First-principles data

compound & case & theory & remark & result \\
\hline
Mn substituting for Al at the (211) twin boundary in θ-CuAl2 & one solute atom per 0.74 nm² & PBEsol & not checked against measurements & ΔW$_{sep}$ per solute atom (Rice-Wang), as-cleaved solute site, negative for embrittlement 0.70 eV \\
Sn at the Σ19 symmetric tilt grain boundary of bcc Mo with boundary plane (116) and tilt axis [1$\bar{1}$0] & solute coverage of one atom per 0.61 nm² & PBEsol & only its sign in r2SCAN was checked against measurements & free-surface minus interface segregation energy per solute atom (Rice-Wang, negative = embrittling), with the most stable site on either fracture surface -1.61 eV \\
C_Si substitutional defect at the coincidence interface formed by the Si-terminated (111) surfaces of CoSi$_2$ and zinc-blende SiC & 1.10 nm² of interface per solute atom, surface cell ratio 9:13, relative rotation 13.9°, residual SiC strain 1.5% / 1.5% & PBEsol & the same calculation in r2SCAN missed its lab check; an idealized interface, with no sites tried inside the SiC; includes a transfer of charge that parted faces wouldn't have & change in Griffith work of interfacial separation per solute atom (Rice-Wang, negative if embrittling), solute on the SiC fracture surface 0.39 eV \\
Mo at the [0001] Σ13 (31$\bar{4}$0) symmetric tilt grain boundary in hcp Ru & solute coverage of one atom per 0.83 nm² & r2SCAN & only its sign was checked against measurements; the host has moments that may be an artifact & free-surface minus interface segregation energy per solute atom (Rice-Wang, negative = embrittling), with the most stable site on either fracture surface 0.05 eV; Δ(2γ_int), solute at its most stable site on either fracture surface 0.01 J m⁻² \\
interstitial H segregated to the NiAl(110)/α-quartz SiO$_2$(0001) interface with O termination of the SiO$_2$ & 1.74 nm² of interface per solute atom, surface cell ratio 15:8, relative rotation 30°, residual SiO$_2$ strain 2.9% / 0.8% & PBEsol & the same calculation in r2SCAN missed its lab check; an idealized interface, with no sites tried inside the SiO2; the partner has distorted; the conductor would break within itself first; the fracture surfaces are metastable; the bare oxygen-rich face may have a lower form & change in Griffith work of interfacial separation per solute atom (Rice-Wang, negative if embrittling), solute on the NiAl fracture surface 0.00 eV \\
fcc Cu Σ17(410)[001] STGB with a solute In atom & solute coverage of one atom per 0.79 nm² & r2SCAN & only its sign was checked against measurements & ΔW$_{sep}$ per solute atom (Rice-Wang), as-cleaved solute site, negative for embrittlement -0.10 eV; change in the Griffith work of interfacial separation due to the solute (solute left at the site where cleavage finds it) -0.02 J m⁻² \\
N at the coincidence interface of Ru(0001) with N-terminated WC-type TaN(0001) & 1.01 nm² of interface per solute atom, surface cell ratio 16:13, relative rotation 13.9°, residual TaN strain 2.2% / 2.2% & r2SCAN & this method missed its lab check; an idealized interface, with no sites tried inside the TaN; the fracture surfaces are metastable & change in Griffith work of interfacial separation per solute atom (Rice-Wang, negative if embrittling), solute on the TaN fracture surface 0.01 eV; segregation-induced change in W$_{sep}$ per unit area (solute staying on the TaN fracture surface) 0.00 J m⁻² \\
interfacial P in the Cu(111)/Ta-TaN(0001) coincidence interface (Ta-terminated TaN, WC structure type) & 0.66 nm² of interface per solute atom, surface cell ratio 4:3, relative rotation 30°, residual TaN strain -0.6% / -0.6% & RPBE & the same calculation in r2SCAN missed its lab check; an idealized interface, with no sites tried inside the TaN; the conductor would break within itself first & Rice-Wang embrittlement energy per solute atom, signed negative for embrittlers and positive for cohesion enhancers, solute ending up on the Cu fracture surface -0.03 eV \\
grain-boundary C in fcc Ir, S11 (113)[1$\bar{1}$0] symmetric tilt boundary & solute coverage of one atom per 0.86 nm² & r2SCAN & only its sign was checked against measurements & free-surface minus interface segregation energy per solute atom (Rice-Wang, negative = embrittling), with the most stable site on either fracture surface -1.77 eV; Δ(2γ_int), solute at its most stable site on either fracture surface -0.33 J m⁻² \\
Cl_Si substitutional defect at the Σ5 (310)[001] symmetric tilt GB in NiSi$_2$ (fluorite) & solute coverage of one atom per 0.92 nm² & r2SCAN & not checked against measurements; the fracture surfaces are metastable; the cut leaves faces that lie above the crystal's plain ones & free-surface minus interface segregation energy per solute atom (Rice-Wang, negative = embrittling), with the most stable site on either fracture surface -2.36 eV; Δ(2γ_int), solute at its most stable site on either fracture surface -0.41 J m⁻²; FS segregation energy of the solute from a substitutional site in bulk NiSi$_2$, minimum-energy site on either fracture surface (negative = bound) -4.21 eV \\
Ti substituting for Sc at the Σ5 (310)[001] symmetric tilt grain boundary in L12 Al3Sc & one solute atom per 1.06 nm² & PBEsol & not checked against measurements & free-surface minus interface segregation energy per solute atom (Rice-Wang, negative = embrittling), with the most stable site on either fracture surface 0.11 eV \\
Cu at the Mo(110)/α-quartz SiO$_2$(0001) coincidence interface with O-terminated SiO$_2$ & 1.19 nm² of interface per solute atom, surface cell ratio 17:6, relative rotation 4.7°, residual SiO$_2$ strain -0.9% / -4.3% & r2SCAN & this method missed its lab check; an idealized interface, with no sites tried inside the SiO2; the partner has distorted; the conductor would break within itself first; the fracture surfaces are metastable; the bare oxygen-rich face may have a lower form & Rice-Wang embrittlement energy per solute atom, signed negative for embrittlers and positive for cohesion enhancers, solute ending up on the Mo fracture surface -1.03 eV; ΔW$_{sep}$ (solute on the Mo fracture surface) -0.14 J m⁻² \\
P segregant at the coincidence interface between Cu(111) and β-Si$_3$N$_4$(0001) & 0.50 nm² of interface per solute atom, surface cell ratio 9:1, relative rotation 0°, residual Si$_3$N$_4$ strain -0.3% / -0.3% & r2SCAN & this method missed its lab check; an idealized interface, with no sites tried inside the Si3N4; may not be fully relaxed; the conductor would break within itself first; the fracture surfaces are metastable & Rice-Wang embrittlement energy per solute atom, signed negative for embrittlers and positive for cohesion enhancers, solute ending up on the Cu fracture surface -0.84 eV; ΔW$_{sep}$ (solute on the Cu fracture surface) -0.27 J m⁻² \\
IrAl(110) / TaN(0001) (WC type, Ta-terminated) coincidence interface containing interstitial N & 1.14 nm² of interface per solute atom, surface cell ratio 9:16, relative rotation 5.9°, residual TaN strain -0.4% / -4.2% & PBEsol & the same calculation in r2SCAN missed its lab check; an idealized interface, with no sites tried inside the TaN; the conductor would break within itself first & change in Griffith work of interfacial separation per solute atom (Rice-Wang, negative if embrittling), solute on the IrAl fracture surface 0.91 eV \\
ruthenium at the coincidence-lattice interface between the (001) faces of Mo and TiN & 0.79 nm² of interface per solute atom, surface cell ratio 8:9, relative rotation 45°, residual TiN strain -0.7% / -0.7% & PBEsol & the same calculation in r2SCAN missed its lab check; an idealized interface, with no sites tried inside the TiN & Rice-Wang embrittlement energy per solute atom, signed negative for embrittlers and positive for cohesion enhancers, solute ending up on the Mo fracture surface 0.86 eV \\
B at the coincidence interface of Rh(111) with Ti-terminated TiN(111) & one solute atom per 1.00 nm², matched at 16:13 surface cells, rotated by 13.9°, TiN strained by -0.4% and -0.4% & r2SCAN & this method missed its lab check; an idealized interface, with no sites tried inside the TiN; the conductor would break within itself first & Rice-Wang embrittlement energy per solute atom, signed negative for embrittlers and positive for cohesion enhancers, solute ending up on the Rh fracture surface -0.06 eV; ΔW$_{sep}$ (solute on the Rh fracture surface) -0.01 J m⁻² \\
Co at the Σ7 (321)[-111] symmetric tilt grain boundary in fcc Rh & one solute atom per 0.81 nm² & PBEsol & only its sign in r2SCAN was checked against measurements & free-surface minus interface segregation energy per solute atom (Rice-Wang, negative = embrittling), with the most stable site on either fracture surface 0.08 eV \\
Ti substituting for Ni at the Σ9 (221)[1-10] symmetric tilt grain boundary in CsCl-type NiAl & one solute atom per 0.74 nm² & RPBE & not checked against measurements; the cut leaves faces that lie above the crystal's plain ones & free-surface minus interface segregation energy per solute atom (Rice-Wang, negative = embrittling), with the most stable site on either fracture surface -0.68 eV \\
Cl substituting for Co at the coincidence interface of B20 CoSi(001) with Ta-terminated WC-type TaN(0001) & one solute atom per 1.54 nm², matched at 8:21 surface cells, rotated by 0°, TaN strained by -0.5% and -1.5% & r2SCAN & this method missed its lab check; an idealized interface, with no sites tried inside the TaN; the host has moments that may be an artifact; the interface was relaxed in a higher electronic state; the conductor would break within itself first & change in Griffith work of interfacial separation per solute atom (Rice-Wang, negative if embrittling), solute on the TaN fracture surface -6.07 eV; segregation-induced change in W$_{sep}$ per unit area (solute staying on the TaN fracture surface) -0.63 J m⁻² \\
B interstitial at the coincidence-lattice interface between Si-terminated CoSi$_2$(111) and Ru(0001) & solute coverage 1 atom per 0.86 nm², 7:13 coincidence cell, 5.2° rotation, Ru strained 2% and 2% & RPBE & the same calculation in r2SCAN missed its lab check; an idealized interface, with no sites tried inside the Ru; the conductor would break within itself first & change in Griffith work of interfacial separation per solute atom (Rice-Wang, negative if embrittling), solute on the CoSi$_2$ fracture surface 0.98 eV \\
O interstitial at the (112)[1$\bar{1}$0] symmetric tilt GB in C11b MoSi$_2$ & solute coverage of one atom per 0.82 nm² & r2SCAN & not checked against measurements & ΔW$_{sep}$ per solute atom (Rice-Wang), as-cleaved solute site, negative for embrittlement -1.95 eV; change in the Griffith work of interfacial separation due to the solute (solute left at the site where cleavage finds it) -0.38 J m⁻²; bulk-to-free-surface segregation energy of an interstitial solute in MoSi$_2$, solute left as cleaved (negative ⇒ segregation favoured) -3.84 eV \\
interstitial B at the Σ9 (221)[1-10] symmetric tilt grain boundary in fluorite CoSi2 & one solute atom per 1.27 nm² & RPBE & not checked against measurements & ΔW$_{sep}$ per solute atom (Rice-Wang), as-cleaved solute site, negative for embrittlement -0.07 eV \\
substitutional Cu at the Al site of the Σ5 (310)[001] symmetric tilt grain boundary in CsCl-type IrAl & solute coverage of one atom per 0.85 nm² & PBEsol & not checked against measurements & free-surface minus interface segregation energy per solute atom (Rice-Wang, negative = embrittling), with the most stable site on either fracture surface 0.75 eV \\
Cl substituting for Co at the coincidence interface of Si-terminated CoSi2(111) with bcc Ta(110) & solute coverage 1 atom per 1.22 nm², 5:8 coincidence cell, 24.7° rotation, Ta strained 0.5% and -1.5% & PBEsol & the same calculation in r2SCAN missed its lab check; an idealized interface, with no sites tried inside the Ta; the conductor would break within itself first & change in Griffith work of interfacial separation per solute atom (Rice-Wang, negative if embrittling), solute on the CoSi$_2$ fracture surface -2.61 eV \\